| formula | space group | case | theory | result |
|---|---|---|---|---|
| CaCuO2 | Cmmm | +0.5% uniaxial strain along [001] | DFT (r2SCAN) | average DOS within approximately ±0.2 eV of the Fermi level 0.272 states/eV per atom; elastic strain energy 0.174 meV atom⁻¹; stress along the uniaxial loading direction (positive for tension) 0.963 GPa |
| FeS (ferrous sulfide) | P63/mmc, no. 194 | at the lattice parameters of VS | PBEsol+SOC | net spin moment 1.1 Bohr magnetons per atom |